First-principles data

Calculations on an O atom (bonded to 2 Ga and 1 Zn; 3.88 Å from the defect) at an O vacancy holding one H (charge -1; as H on metal; the missing O was bonded to 2 In and 2 Ga; nearest metals In at 2.0 Å, In at 2.3 Å, Ga at 2.3 Å, Ga at 2.3 Å and In at 2.9 Å) in amorphous In-Ga-Zn oxide (In:Ga:Zn = 3:2:1) with LAK on r2SCAN geometries (remark: such values missed their lab check; a learned potential made the glass; it may ionize in a larger cell; metals trap two of the electrons, and in HSE06 such forms are almost never as stable as charge +1) yield a ¹⁷O NMR quadrupolar coupling parameter C_Q of 3.57 MHz.

Calculations on thermal ALD of RuSi on Ru/Si-terminated CsCl-type RuSi(110) from Ru(acac)2(CO)2, then SiH2Cl2 (doses: 10 Pa for 2 s then 100 Pa for 10 s, with 5 s purges, acac: acetylacetonate) with a mean-field microkinetic model on rev-vdW-DF2 (worse than guessing on published processes) (remark: this model missed its lab check; the model has no sink for the precursor's carbon, so any that stays limits growth; some by-products' volatility is assumed; saturation is unsure, as dense layers rebuild the surface; no growth of RuSi, with solid SiO2 favoured; that may be false, as this functional puts deposition too far uphill; not yet steady) yield a net per-cycle Ru growth at 400 °C of 0.053 atoms/nm² and a net per-cycle Si growth at 400 °C of 0.080 atoms/nm².

With LAK on r2SCAN geometries, we obtain for a Ga atom (bonded to 4 O; 3.83 Å from the defect) at an O vacancy (charge +2; the missing O was bonded to 3 In; nearest metals In at 2.6 Å, In at 2.6 Å, In at 2.7 Å, In at 3.1 Å and In at 3.5 Å) in amorphous indium gallium zinc oxide with an atomic ratio of In:Ga:Zn = 3:1:1 (remark: such values missed their lab check; a learned potential made the glass; the sign means little, as η is near 1) a ⁷¹Ga quadrupolar coupling constant C_Q of -15.6 MHz.

Calculations on silicon-site beryllium in low quartz (SiO2) (charge -1, spin 1/2, about C1 symmetry, nucleus: O with 1 Si at 1.62 Å and 1 Be at 1.64 Å, 2.27 Å from the atom with the most spin) with HSE06 yield a ¹⁷O principal hyperfine coupling constant (smallest in magnitude) of 13.3 MHz, a principal component of A(¹⁷O) with the second-largest magnitude of 13.9 MHz, an oxygen-17 hyperfine interaction tensor eigenvalue farthest from zero of -211 MHz and an A_iso^core(¹⁷O) of 62.4 MHz.

With PBEsol on r2SCAN+rVV10 geometries, we obtain for the perovskite polymorph of LaAlO3 ((001) film at +2% biaxial strain, space group Imma, pseudocubic axes a ≤ b) (remark: not checked against measurements) an average lanthanum Born charge along a of 4.49 e, an average Born dynamical charge of La along b of 4.49 e, an average Born effective charge of La along the c axis of 4.29 e, an average aluminum Born charge along a of 2.95 e, an average Born dynamical charge of Al along b of 2.95 e and an average Born effective charge of Al along the c axis of 2.92 e.

With r2SCAN+rVV10//rev-vdW-DF2, we obtain for RhSi (101) (Pnma) (outer planes as cut: Rh2/Si/Si/Si at depths of 0.0/0.2/0.7/1.8 Å, axes: 5.6 × 3.1 × 6.4 Å) (remark: not checked against measurements) a surface formation energy of 2.51 J m-2.

With HSE06, we obtain for Ba on Hf's site in monoclinic HfO2 (P21/c) (net spin 1 μB at charge +1 and 0 μB at charge 0) (remark: such values missed their lab check) an effective vibrational energy ħΩ of the charge +1 state along the +1/0 configuration coordinate of 30 meV, a ΔE_rel at q = 0, initial geometry q = +1 of 1.42 eV, a HR factor, q = 0, starting at the q = +1 geometry of 38, an effective vibrational energy ħΩ of the charge 0 state along the +1/0 configuration coordinate of 32 meV and an emission FWHM at 0 K for electron capture in charge state +1 of 0.60 eV.

Calculations on an inhibitor layer of butanethiol (bound by BuSH → C4H9S* + ½ H2) on (110)-oriented Mo with a (2×1) superstructure of O in threefold hollows (one O per two surface Mo atoms) (1.82 nm² supercell, coverage of 0.6 molecules/nm²) with r2SCAN+rVV10 yield a mean d_S-Mo at the adsorbate-surface interface of 2.46 Å, an average Bader partial charge of the largest surface-bound fragment of a molecule of -0.36 e and a change in the cell's dipole moment from the uninhibited surface (positive if its positive end points outward) of 0.52 e Å.

Calculations on the initial uptake of isopropoxodimethylaluminium with no inhibitor on bare Co(0001) vs. a-SiO2 (4.1 OH/nm²) (at 10 Pa precursor) with transition-state theory on rev-vdW-DF2//r2SCAN+rVV10 (no better than guessing on published processes) (remark: this method missed its lab check on sticking probabilities; first steps on ideal surfaces, not a film's selectivity; one patch of a glass that a learned potential made; the reference surface relaxed to a lower form; the slab has a lower form; this approach missed its lab check on selectivity; uptake on SiO2 may be too high) yield a log10(R_Co(0001)/R_SiO2) for uptake at 150 °C of 0.0, a log10(R_Co(0001)/R_SiO2) for uptake at 250 °C of 0.0 and a log10(R_Co(0001)/R_SiO2) for uptake at 350 °C of 0.0.

With B2GP-PLYP-D3(BJ)//ωB97X-D3(BJ), we obtain for the gas-phase ion-pair formation e⁻ + Zn(NEt2)2 → Zn(NEt2)⁻ + NEt2⁺ (rearranged) + e⁻ (remark: not checked against measurements) a thermochemical onset at 0 K of 6.96 eV.

Calculations on a Cu adatom on a pseudomorphic monolayer of Ir on Cu(111) with RPBE (remark: not checked against measurements; probably depends on the cell's size; the added element's arrangement is assumed) yield a surface migration energy by the hopping mechanism, easiest direction of 0.110 eV.

Calculations on the reaction SiMe2Cl2 → SiMe2Cl* + Cl* (SiMe2Cl2 = dichlorodimethylsilane) on amorphous Al2O3 with 7.2 OH/nm² (supercell area 1.11 nm², p_gas = 10 Pa) with transition-state theory on r2SCAN+rVV10 (remark: this method missed its lab check on sticking probabilities; a lower path may exist; one patch of a glass that a learned potential made; the slab has a lower form; with estimated vibrations) yield a log10 of the prefactor of the reaction from the adsorbed state in s⁻¹ at 250 °C of 13.0 and a lg(k/s⁻¹) for the reaction starting from the adsorbed state, 250 °C of 1.2.